- CH3NCH(a) → CH3NC(a) + H(a) on the Mo(321) facet: r²SCAN+rVV10//rev-vdW-DF2 (remark: the same calculation in rev-vdW-DF2 missed its lab check) activation energy (Ea) relative to the adsorbed reactant state 0.58 eV
- reaction Ru(cyclo[C(CH2CH2)CHCHCHCH])(dmpd)* → Ru(dmpd)* + cyclo[C(CH2CH2)CHCHCHCH]* on Ru(10-11), dmpd: 2,4-dimethylpentadienyl: RPBE//rev-vdW-DF2 activation energy (Ea) relative to the adsorbed reactant state 0.29 eV
- the reaction CH3* → CH2* + H* on N-terminated ε-TaN(10-11): rev-vdW-DF2 (remark: this method missed its lab check) activation energy (Ea) relative to the adsorbed reactant state 0.55 eV
- surface reaction Ti(NH2)Cl2_ads → Ti(NH2)Cl_ads + Cl_ads on TiN(100), N/Ti termination: RPBE//rev-vdW-DF2 activation energy (Ea) relative to the adsorbed reactant state 0.86 eV
- SiClF3* dissociation to SiF3* + Cl* over the hexagonal MoSi2(10-11) surface with Si termination: optB88-vdW//rev-vdW-DF2 (remark: the same calculation in rev-vdW-DF2 missed its lab check) activation energy (Ea) relative to the adsorbed reactant state 0.76 eV, transition-state energy referenced to the vapor-phase reactant 0.39 eV
- the reaction AlH(CH3)Br* → Al(CH3)Br* + H* on Al-terminated Al3Ta(110): optB88-vdW//rev-vdW-DF2 (remark: the same calculation in rev-vdW-DF2 missed its lab check; the top lies below the separated reactants or products) activation energy (Ea) relative to the adsorbed reactant state 0.48 eV, transition-state energy referenced to the vapor-phase reactant -1.54 eV
- chlorine transfer from adsorbed SiCl2N(C(CH3)(NCH3))(CH3) to the Ru/Si-terminated CsCl-type RuSi(110) surface leaving adsorbed SiClN(C(CH3)(NCH3))(CH3): RPBE//rev-vdW-DF2 activation energy (Ea) relative to the adsorbed reactant state 1.15 eV
- the reaction CH3OH* → CH2OH* + H* on Si-terminated CoSi2(111): RPBE//rev-vdW-DF2 activation energy (Ea) relative to the adsorbed reactant state 1.52 eV, transition-state energy referenced to the vapor-phase reactant 1.47 eV
- reaction Co(CH3CH(CH2)CH3)Cl* → Co(CH3C(CH2)CH3)Cl* + H* on Al/Co-terminated CoAl(110): r²SCAN+rVV10//rev-vdW-DF2 (remark: the same calculation in rev-vdW-DF2 missed its lab check; the energy of spin polarization is rev-vdW-DF2's; the program warned about an electronic state; the barrier may be too low, as DFT didn't follow the whole path; the saddle is mainly another motion than the bond's breaking; the slab's lower magnetic state isn't used) activation energy (Ea) relative to the adsorbed reactant state 0.26 eV
- surface reaction PH2_ads → PH_ads + H_ads on IrAl(110), Al/Ir termination: r²SCAN+rVV10//rev-vdW-DF2 (remark: the same calculation in rev-vdW-DF2 missed its lab check; the saddle is mainly another motion than the bond's breaking) activation energy (Ea) relative to the adsorbed reactant state 0.80 eV
- reaction Al(CH3CH(CH3)O)(C2H5)2* → Al(CH3CH(CH3)O)(C2H5)* + C2H5* on Al-terminated γ-TiAl(110): optB88-vdW//rev-vdW-DF2 (remark: the same calculation in rev-vdW-DF2 missed its lab check) activation energy (Ea) relative to the adsorbed reactant state 0.04 eV, transition-state energy referenced to the vapor-phase reactant -2.06 eV
- HN(CH3)2* → N(CH3)2* + H* on the Si/Ti-terminated C54-TiSi2(131) surface (lattice parameters a < b < c): rev-vdW-DF2 (remark: this method missed its lab check) activation energy (Ea) relative to the adsorbed reactant state 0.91 eV, transition-state energy referenced to the vapor-phase reactant -0.78 eV
- surface reaction MoNF2(ads) → MoF2(ads) + N(ads) on the Mo/N termination of β-Mo2N(001): RPBE//rev-vdW-DF2 (remark: the saddle has no imaginary mode on a rigid slab; the barrier may be too low, as DFT didn't follow the whole path) activation energy (Ea) relative to the adsorbed reactant state 1.31 eV
- splitting of adsorbed SiHI2 into adsorbed SiHI and one iodine adatom on the silicon-terminated (210) face of TiSi (axis lengths b < c < a): RPBE//rev-vdW-DF2 (remark: a bond is so stretched that an adsorbate may be little more than its pieces; the path may not begin at the reactant's pose) activation energy (Ea) relative to the adsorbed reactant state 0.08 eV
- reaction W((CH3)3CN)2(N(CH3)2)2* → W((CH3)3CN)2(N(CH3)2)* + N(CH3)2* on W(110): optB88-vdW//rev-vdW-DF2 (remark: the same calculation in rev-vdW-DF2 missed its lab check) activation energy (Ea) relative to the adsorbed reactant state 0.20 eV, transition-state energy referenced to the vapor-phase reactant -4.41 eV
- the reaction NCCHO* → CHCN* + O* on Cu(111): optB88-vdW//rev-vdW-DF2 (remark: the same calculation in rev-vdW-DF2 missed its lab check) activation energy (Ea) relative to the adsorbed reactant state 1.18 eV, transition-state energy referenced to the vapor-phase reactant 0.49 eV
- surface reaction Al(CH3)3I_ads → Al(CH3)3_ads + I_ads on Al3Sc(111), Al/Sc termination: RPBE//rev-vdW-DF2 (remark: an adsorbate has partly split) activation energy (Ea) relative to the adsorbed reactant state 0.18 eV
- elementary step C2H2* → CHC* + H* on the Al-terminated (001) surface of θ-phase CuAl2 at a preadsorbed O coverage of 13.7 nm⁻², 1.46 nm² of surface per periodic cell: rev-vdW-DF2 (remark: this method missed its lab check on clean surfaces' barriers; the surface itself rearranges; the layer rearranges into a lower form than its reference; an adsorbed state may be short-lived; the layer has a lower arrangement that the search missed; counts from the reactant's rearranged layer; may include a further rebuilding of the surface) activation energy (Ea) relative to the adsorbed reactant state 2.04 eV
- reaction Ir(hfac)(CO)2* → Ir(CF3C(O)CC(CF3)O)(CO)2* + H* on Ir(111), hfac: hexafluoroacetylacetonate: rev-vdW-DF2 (remark: this method missed its lab check) activation energy (Ea) relative to the adsorbed reactant state 1.06 eV, transition-state energy referenced to the vapor-phase reactant -1.79 eV
- surface reaction cyclo[CCH(O)CH2CH2CCHCH2CH](ads) → cyclo[CCH(O)CH2CH2CCHCHCH](ads) + H(ads) on Rh(111): optB88-vdW//rev-vdW-DF2 (remark: the same calculation in rev-vdW-DF2 missed its lab check) activation energy (Ea) relative to the adsorbed reactant state 0.61 eV
- dissociation of Al(CH3CH(CH2)CH3)Cl2* into AlCl2* and CH3CH(CH2)CH3* on Al-terminated Al3Ti(110): r²SCAN+rVV10//rev-vdW-DF2 (remark: the same calculation in rev-vdW-DF2 missed its lab check; the saddle has no imaginary mode on a rigid slab) activation energy (Ea) relative to the adsorbed reactant state 0.44 eV, transition-state energy referenced to the vapor-phase reactant -1.55 eV
- surface reaction CH3NHCHCH_ads → CH3NCHCH_ads + H_ads on CoSi(100), Co/Si termination: RPBE//rev-vdW-DF2 activation energy (Ea) relative to the adsorbed reactant state 0.95 eV
- the reaction OSiO* → SiO* + O* on Al/Ni-terminated NiAl(110): r²SCAN+rVV10//rev-vdW-DF2 (remark: the same calculation in rev-vdW-DF2 missed its lab check) activation energy (Ea) relative to the adsorbed reactant state 0.99 eV
- the reaction CH3CH* → CH3C* + H* on Pt(111): rev-vdW-DF2 (remark: this method missed its lab check) activation energy (Ea) relative to the adsorbed reactant state 0.17 eV
- the reaction RhCp(CO)2* → RhCp(CO)* + CO* on Si-terminated MnP-type RhSi(011) (axes b < a < c): RPBE//rev-vdW-DF2 (remark: the barrier may be too low, as DFT didn't follow the whole path) activation energy (Ea) relative to the adsorbed reactant state 0.48 eV, transition-state energy referenced to the vapor-phase reactant 0.02 eV
- the reaction cyclo[CH(CH2CH3)CH2CH2CH2CH2]* → cyclo[C(CH2CH3)CH2CH2CH2CH2]* + H* on Si-terminated IrSi(011) (axes b < a < c): r²SCAN+rVV10//rev-vdW-DF2 (remark: the same calculation in rev-vdW-DF2 missed its lab check) activation energy (Ea) relative to the adsorbed reactant state 1.08 eV, transition-state energy referenced to the vapor-phase reactant 0.32 eV
- the reaction CF2O* → CF2* + O* on Co(0001): r²SCAN+rVV10//rev-vdW-DF2 (remark: the same calculation in rev-vdW-DF2 missed its lab check) activation energy (Ea) relative to the adsorbed reactant state 0.53 eV, transition-state energy referenced to the vapor-phase reactant -0.08 eV
- SiH3F(ads) → SiH2F(ads) + H(ads) on Si-terminated TaSi2(10-12): rev-vdW-DF2 (remark: this method missed its lab check) activation energy (Ea) relative to the adsorbed reactant state 0.07 eV, transition-state energy referenced to the vapor-phase reactant -0.91 eV